LaPdGe2, (001) film, about 9 Å thick, with Y for the outermost La by r²SCAN => electron work function 4.2 eV
(11-20) Sr$_{6}$Pt$_{2}$Au surface [P-31m, trigonal], 11.1 Å slab by SOGGA => electron work function 2.6 eV
(1 1 1) Nb$_{2}$Ru$_{6}$B surface [Fm-3m, cubic], 4.5 Å slab by PBEsol => electron work function 5.1 eV
(1 0 0) BaPdCuSb$_{2}$ surface [P4/nmm, tetragonal], 9.3 Å slab by r²SCAN => electron work function 3.8 eV